## CHCHCHC* → CHCHC* + CH* on Rh(111)
rev-vdW-DF2 results
remark: this method missed its lab check
barrier height from the adsorbed reactant to the transition state: 0.92 eV

## dissociation of adsorbed SiI$_{3}$OCH$_{3}$ into adsorbed CH$_{3}$O and SiI$_{3}$ on the Si-terminated NbSi$_{2}$(10$\bar{1}$2) surface
optB88-vdW//rev-vdW-DF2 results
remark: the same calculation in rev-vdW-DF2 missed its lab check; the path may rise further; a lower path, on which other bonds change too, may exist; only an estimate, as no saddle converged; further bonds break past the saddle
barrier height from the adsorbed reactant to the transition state: 0.31 eV
transition-state energy relative to the gas-phase reactant: -0.58 eV

## the reaction cyclo[CH(SiCl)CHCHCHCH]* → (Cp)* + SiCl* on Si-terminated NiSi2(111)
RPBE//rev-vdW-DF2 results
barrier height from the adsorbed reactant to the transition state: 0.59 eV

## decomposition step of surface-bound cyclic CCHCH(O)CHCHCH to cyclic CCCH(O)CHCHCH plus adsorbed H on Ir(211)
RPBE//rev-vdW-DF2 results
barrier height from the adsorbed reactant to the transition state: 0.77 eV

## dissociation of adsorbed CH$_{3}$CH$_{2}$CH$_{3}$ into adsorbed CH$_{3}$CHCH$_{3}$ and H on the Co/Si-terminated CoSi(100) surface
RPBE//rev-vdW-DF2 results
remark: the reactant is unbound in this method, so this means little
barrier height from the adsorbed reactant to the transition state: 0.92 eV

## the reaction CHCHCHCCH* → CHCHCH* + CHC* on Hf/N-terminated HfN(100)
rev-vdW-DF2 results
remark: this method missed its lab check; the program warned about an electronic state
barrier height from the adsorbed reactant to the transition state: 0.87 eV

## SiH$_{2}$F_ads → SiHF_ads + H_ads on silicon-terminated tetragonal MoSi$_{2}$(112)
RPBE//rev-vdW-DF2 results
remark: the path may rise further; only an estimate, as no saddle converged
barrier height from the adsorbed reactant to the transition state: 0.72 eV

## loss of one H atom from adsorbed SiH$_{2}$OH to the Ru(10$\bar{1}$1) surface, leaving SiHOH* and H*
rev-vdW-DF2 results
remark: this method missed its lab check; the barrier may be far too high, as the path may not begin at the reactant's lowest pose
barrier height from the adsorbed reactant to the transition state: 0.45 eV